Calculated properties

Calculations on an O atom (bonded to 3 Zn; 3.41 Å from the defect) at an O vacancy (charge 0; the missing O was bonded to 2 Ga and 2 Zn; nearest metals Ga at 1.4 Å, Ga at 1.6 Å, Zn at 2.1 Å, Zn at 2.5 Å and Zn at 3.3 Å) in amorphous 1:3:6 indium-gallium-zinc oxide with LAK on r2SCAN geometries (remark: such values missed their lab check; a learned potential made the glass) yield an electric quadrupole coupling constant C_Q of the O-17 nucleus of 4.00 MHz. With dielectric-dependent range-separated hybrid r2SCAN, we obtain for Sn_Se in a puckered SnSe single layer without substrate (remark: a charge is only barely stable) a stable defect charge q (E_F = midgap) of 0.00 e, an upper end of the range of stable charges of 2 e and a minimum stable defect charge q_min of -2 e. With r2SCAN, we obtain for an In atom (neighbours O at 2.04, 2.13, 2.15 and 2.52 Å; nearest metal Ga at 2.92 Å; 2.04 Å from the defect) with the most spin in its sphere at an O vacancy (charge +1; the missing O was bonded to 2 In, 1 Ga and 1 Zn; nearest metals In at 2.0 Å, In at 2.0 Å, Ga at 2.2 Å, Zn at 2.5 Å and Zn at 3.6 Å) in amorphous 1:3:2 indium-gallium-zinc oxide (remark: not checked against measurements; a learned potential made the glass; this method's Ga and In couplings were 30 to 70% too small in two measured radicals; the isotropic part lacks core polarization; this form is never the stable one in HSE06) an isotropic hyperfine parameter a for In-115 of 3877 MHz, a smallest-magnitude eigenvalue of the In-115 hyperfine matrix of 3802 MHz, an A_mid(¹¹⁵In) (hyperfine principal value of intermediate magnitude) of 3807 MHz and a principal value of A(¹¹⁵In) with the largest magnitude of 4022 MHz. Calculations on a Zn atom (bonded to 4 O; 3.90 Å from the defect) at an O vacancy (charge 0; the missing O was bonded to 3 In and 1 Ga; nearest metals Ga at 1.6 Å, In at 1.9 Å, In at 2.4 Å, In at 2.4 Å and Ga at 3.5 Å) in amorphous 2:1:2 indium-gallium-zinc oxide with r2SCAN (remark: not checked against measurements; a learned potential made the glass; with the core hole its sign may differ) yield a Zn 1s binding energy shift in the initial-state approximation, relative to the Zn mean in the pristine film of 0.27 eV and an initial-state contribution to the Zn 1s binding energy shift, referenced to the same atom with no defect present of -0.07 eV. With PBE0-D3(BJ), we obtain for the gas-phase reaction InCl2(NEtMe) → InCl(NEtMe) + Cl a length of the In-Cl bond to the dissociating ligand before dissociation of 2.322 Å, a Wiberg-Mayer bond order to the leaving group (total) of 0.88, a compliance-based force constant of the bond that breaks of 207 N/m, an atoms-in-molecules (AIM) charge on the leaving ligand in the reactant of -0.59 e and a D_e (frozen fragment geometries) of 389 kJ/mol. With ωB97M-V//ωB97X-D3(BJ), we obtain for the gas-phase dissociation Ti(MeCp)Br3⁺ → TiBr3⁺ + MeCp (remark: not checked against measurements) a 0 K dissociation energy of 3.08 eV. With r2SCAN, we obtain for a hafnium substitutional on magnesium (HfMg) in MgO (charge state +2) a Hf off-centering distance d_off of 0.00 Å. Calculations on oxygen vacancy point defect in non-crystalline In2O3 (averaged across samples) with HSE06 + transition-state theory with r2SCAN prefactors (remark: a learned potential made the glass; not checked against measurements) yield a log₁₀(D / cm² s⁻¹) in charge state +2 at 100 °C of -16.6, a log₁₀(D / cm² s⁻¹) in charge state +2 at 200 °C of -13.4, a log₁₀(D / cm² s⁻¹) in charge state +2 at 300 °C of -11.3 and a log₁₀(D / cm² s⁻¹) in charge state +2 at 400 °C of -9.8.